Computed values

polar o-phase (Pca21) ZrO2 (111) film with 5 layers of metal ions and vacuum on both sides, polar axis along c, 2 O per surface replaced by 2 F each, per 46 Å² cell / r2SCAN+rVV10 (remark: not checked against measurements; it may have no barrier to the lower form; only metastable) / layer-averaged bond length for cation layer 1 (layer 1 at the positive polar face) 2.085 angstrom / layer-averaged bond length for cation layer 2 (layer 1 at the positive polar face) 2.127 angstrom / layer-averaged bond length for cation layer 3 (layer 1 at the positive polar face) 2.132 angstrom / layer-averaged bond length for cation layer 4 (layer 1 at the positive polar face) 2.132 angstrom / layer-averaged bond length for cation layer 5 (layer 1 at the positive polar face) 2.099 angstrom
a free-standing (100) film of 6 cation layers cut from antipolar orthorhombic (Pbca) Hf0.5Zr0.5O2, indexed on a 10.0 × 5.2 × 5.1 Å cell, Hf and Zr in alternate planes, with 1 × (O replaced by NH) on each face per 27 Å² cell / r2SCAN+rVV10 (remark: not checked against measurements) / layer-averaged bond length for cation layer 1 (layer 1 outermost, both faces averaged) 2.097 angstrom / layer-averaged bond length for cation layer 2 (layer 1 outermost, both faces averaged) 2.112 angstrom / layer-averaged bond length for cation layer 3 (layer 1 outermost, both faces averaged) 2.140 angstrom
a free-standing (001) film of 6 cation layers cut from antipolar orthorhombic (Pbca) HfO2, indexed on a 10.0 × 5.2 × 5.0 Å cell, at -1.5% biaxial strain, bare / r2SCAN+rVV10 (remark: not checked against measurements) / layer-averaged bond length for cation layer 1 (layer 1 outermost, both faces averaged) 2.069 angstrom / layer-averaged bond length for cation layer 2 (layer 1 outermost, both faces averaged) 2.117 angstrom / layer-averaged bond length for cation layer 3 (layer 1 outermost, both faces averaged) 2.119 angstrom